With ωB97M-V/C-PCM//B3LYP-D4, we obtain for the aqueous cleavage of the Si-O bond of Si(CH2Cl)(CH3)2-OSiH3 (a cluster model of a silylated oxide or low-k film) by HF (3 further explicit waters, etchant at 1 mol/L, associative path) (remark: this method missed its lab check) a Gibbs energy barrier at 25 °C (largest rise from the reactants or any minimum reached first) of 116.7 kJ/mol and a log10 of the Eyring rate per bond in s⁻¹ (25 °C, 1 mol/L of etchant) of -7.7.
With HSE, we obtain for substitutional aluminum paired with substitutional aluminum (AlSi–AlSi) in elemental silicon (Si) (spin magnetic moments of 0 and 1 μB in charge states 0 and -1, respectively) (remark: such values missed their lab check) a relaxation energy (charge 0, from the geometry of charge -1) of 0.21 eV, a Huang Rhys factor (charge 0, from the geometry of charge -1) of 8.6, an effective phonon energy (charge 0, along the 0/-1 configuration coordinate) of 24 meV, a relaxation energy (charge -1, from the geometry of charge 0) of 0.31 eV, a Huang Rhys factor (charge -1, from the geometry of charge 0) of 8.8 and an effective phonon energy (charge -1, along the 0/-1 configuration coordinate) of 36 meV.
Calculations on a C atom (bonded to H, 2 C and Zr; one of 5 alike) of intact adsorbed ZrCp(NMe2)3 on (2×2)-O_hcp/Ru(0001) at θ_O = 0.25 (adsorbate coverage of 0.99 per nm²) with RPBE ΔSCF on r²SCAN+rVV10 geometries (remark: not checked against measurements) yield a core-level C 1s binding-energy shift (relative to C bonded to H, 2 C and Zr in gaseous ZrCp(NMe2)3, after adding the adsorbate-free surface's work function) of -0.13 eV.
With r²SCAN-D4//ωB97X-D3(BJ), we obtain for the gas-phase dissociative ionization e⁻ + TeMePh → TePh + CH3⁺ + 2 e⁻ (remark: not checked against measurements) a thermochemical threshold energy at 0 K of 12.13 eV.